| Compound | Space group | System | Theory | Remark | Result |
|---|---|---|---|---|---|
| HfGeSiN4 | P21/m | - | PBE | - | average distance from Hf to its 4 nearest neighbors 2.045 Å |
| vanadium dioxide(R) | - | - | LDA | - | electronic density of states near the Fermi level (within about 0.4 eV) 0.617 states/eV per atom; spin polarisation in the vicinity of the Fermi level 48.89 %; largest atomic spin magnetic moment 0.867 μB |
| tantalum diselenide | - | arsenic substituting for selenium (As_Se) in a sheet, sublattice concentration 1/24 | PBE | - | substitution energy E_sub 1.64 eV |
| PtPdSi2 | Pmn21, #31 | gallium substituting for silicon (Ga_Si) (site 2 of 2), Ga doping level: 25% | LDA | - | electronic density of states near the Fermi level (within about 0.4 eV) 0.233 states/eV per atom |
| Sn3PbTe4 | Pm-3m, #221 | - | MACE-MPA-0 (machine-learned potential) | - | formation energy per atom -0.34 eV/atom |
| BiSbTe3 | R3m, #160 | isolated sheet, 1L nanosheet | PET-OMAD-S+D3(BJ) (machine-learned potential) | - | formation energy per atom -0.02 eV/atom |
| WMoSi4 | Cmmm | - | PBEsol | doubtful | electronic density of states near the Fermi level (within about 0.2 eV) 0.086 states/eV per atom |
| BN | P-6m2 | sheet, 4 layers | PBE | doubtful | ionization potential (IP) 5.87 eV |